First-principles data

DFT (PBE) gives BaCuAs (space group P6₃/mmc, No. 194) a calculated bandgap of 0.00 eV.
r²SCAN+rVV10 predicts that RbBiCl₄ (space group P2/c, No. 13) has a calculated bandgap of 4.13 eV.